Simulation summary

trigonal yttrium scandium indium nitride YSc$_{3}$In$_{2}$N$_{6}$ (P3m1), +4.5% biaxial strain in the (10-10) plane, other dimensions held / DFT-HSE06 / theoretical electronic band gap: 1.4 eV
hexagonal intermetallic AgCu (P6$_{3}$/mmc) / DFT-PBEsol / lowest zone-center optical phonon frequency (negative if imaginary): 92.07 cm⁻¹